Calculated properties

When orthorhombic Ag1 Ba2 Cu1 Lu2 S6 (space group #38) is calculated with r2SCAN (remark: doubtful: it includes the strain energy of another functional's geometry), the energy relative to the composition-weighted average of BaLuCuS3 and BaLuAgS3 in their Cmcm forms is 1.500 meV/atom.